Simulation summary

GaBAs₂ [#156], neutral vacancy on the As sublattice (next to 1 B and 3 Ga), 36-atom cell, from the pure elements by LDA (remark: doubtful: it includes the strain energy of another functional's geometry) => defect formation energy 1.61 eV
ZrTiTe3 [P21/m], (010) surface, 3.8 Å film by r²SCAN => ionization potential (IP) 4.73 eV
InGa₂Al₃Sb₆ [#8], Ga-site Ge (site 2 of 2), 1 in 6 by r²SCAN (remark: doubtful) => substitution energy E_sub 1.13 eV
MoPd3 [R-3m], (11-20) surface, 8.2 Å film by r²SCAN => E_vac − E_F 4.56 eV
Zn₃Ga₂Si₃N₈ [#35], Zn-site Al (4-fold site), 1 in 6 by HSE06 => calculated largest spacing between adjacent energy levels near the Fermi level 1.676 eV, calculated occupied-unoccupied gap 0.000 eV
Ba₆Ni₂SiO₇ [#1], far pair by BEEF-vdW => calculated occupied-unoccupied gap 0.078 eV
BaGdO₂ [#166] by PBEsol => formation enthalpy -2.86 eV per atom
MnGaGe [#129] by BEEF-vdW => N(E) within ~0.4 eV of E_F 0.546 states/eV per atom, near-E_F spin polarization 8.24 %, highest spin magnetic moment among all atomic sites 2.428 Bohr magnetons; vs experiment: ordered moment = 1.66 μB (Cu2Sb type, for Mn, M(I) site)
Pb₄Ti₂ZrSnO₁₂ [#42] by HSE06 (remark: doubtful: the cell and its end members may not have kept one structure) => mixing enthalpy with respect to Pmm2 Pb₂TiSnO₆ and Pmm2 Pb₂TiZrO₆ -5.969 meV per atom
MgZn₅Te₆ [#156], Zn-site Au (site 2 of 5), 1 in 15 by LDA => calculated occupied-unoccupied gap 0.000 eV
Pd₃AgCu₂ [#164] by PET-OMAD-S (machine-learned potential) => V/N 13.9 Å3/atom
IrPt2Al3 [I4/mmm], neutral Al vacancy (next to 4 Al, 2 Ir and 6 Pt), 24-atom cell, from the pure elements by PBEsol => defect formation energy 1.68 eV
AgAuPdSn [#156] by r²SCAN => V/N 18.7 Å3/atom
Au₅Cu [#123], (110) surface plane, 6.1 Å film by r2SCAN+SOC => E_vac − E_F 5.09 eV
NdY₃S₆ [#11] by MACE-MPA-0 (machine-learned potential) => V/N 23.9 Å3/atom
Rh2Ni2AsP [P4mm], Pt substituting for Rh (next to 1 P), 1 in 8 by TM => substitution energy E_sub 0.87 eV